formula & symmetry & system & method & remark & result \\
\hline
hexagonal ordered In$_{0.25}$Al$_{0.75}$S & No. 186 & - & rev-vdW-DF2 & - & strong-absorption onset (α = 10 μm⁻¹) 2.740 eV; power reflection coefficient at 589 nm 25.52 %; index of refraction n for 589 nm light 3.042; optical extinction coefficient at a wavelength of 589 nm 0.014; index of refraction n for 193 nm light 1.968; optical extinction coefficient at a wavelength of 193 nm 2.557 \\
orthorhombic Ag1 S2 Te1 & No. 31 & +2% biaxial strain in the (010) plane & DFT (LDA) & doubtful: the average over energy may be far from the value at the Fermi level itself, and can even change the other way & average DOS within approximately ±0.2 eV of the Fermi level 0.206 states/eV per atom \\
HfTiGe2O8 & I-4 & +0.8% biaxial strain in the (001) plane & HSE06+BSE & - & electron–hole binding energy of the lowest direct excitonic state 0.791 eV; optical gap (lowest bright exciton) 3.436 eV; power reflection coefficient at 589 nm 15.45 %; index of refraction n for 589 nm light 2.295 \\
tetragonal Al3 B2 Sb5 & No. 119 & - & LAK & - & calculated direct band gap 0.579 eV \\